First-principles data

RPBE//r2SCAN+rVV10 predicts that the reaction N-SiH2(NEt2)* + N → N-SiH(NEt2)* + NH (hydrogen abstraction by a radical; following N-H* + SiH2(NEt2)2 → N-SiH2(NEt2)* + HNEt2; the grafted Si is bonded to one NH of the surface) on β-Si3N4(0001) slab with 6.0 NH2 and 6.0 NH surface sites per nm² (1.50 nm² supercell) (remark: not checked against measurements) has a reaction energy (from the separated reactants to the separated products) of 0.04 eV, a reaction energy (from the separated reactants to the adsorbed products, before desorption) of -0.07 eV and a desorption energy of the gaseous product of 0.11 eV.

r2SCAN gives an O atom (bonded to 3 In; 3.48 Å from the defect) at an O vacancy holding one H (charge +1; as H on metal; the missing O was bonded to 2 In and 1 Ga; nearest metals Ga at 1.8 Å, In at 2.6 Å, In at 2.6 Å, Ga at 2.9 Å and In at 3.6 Å) in amorphous In-Ga-O with In:Ga = 3:1 (remark: not checked against measurements; a learned potential made the glass; without the cell's charged background, about 0.2 eV higher per unit of positive charge; with the core hole its sign may differ) an initial-state O 1s binding-energy shift (relative to its element's mean in the defect-free film) of 0.16 eV and an initial-state O 1s binding-energy shift (relative to the same atom without the defect) of 0.16 eV.

r2SCAN-D4/SMD//B3LYP-D4 predicts that the aqueous cleavage of the Si-Si bond of Si(SiH3)F2-SiH3 (a cluster model of silicon) by two HF (3 further explicit waters, etchant at 1 mol/L, its parts already together, an alternative to the lowest path found, associative path) (remark: this method missed its lab check; the vibrations don't confirm a saddle) has a Gibbs energy barrier at 25 °C (largest rise from the reactants or any minimum reached first) of 84.8 kJ/mol.

rev-vdW-DF2//r2SCAN+rVV10 predicts that the reaction [C2H5O]* + Mo(cht)(CO)3 → [C2H5O]Mo(cht)(CO)2* + CO (Mo(cht)(CO)3 = tricarbonyl(cycloheptatriene)molybdenum) at a full inhibitor layer of ethanol (bound by EtOH + OH* → C2H5O* + H2O; 5.4 per nm²), less one molecule per cell, on amorphous Al2O3 with 7.2 OH/nm² (1.11 nm² supercell) (remark: not checked against measurements; one patch of a glass that a learned potential made; the slab has a lower form) has a reaction energy (from the separated reactants to the adsorbed products) of 0.50 eV and a reaction energy (from the separated reactants to the separated products) of 0.51 eV.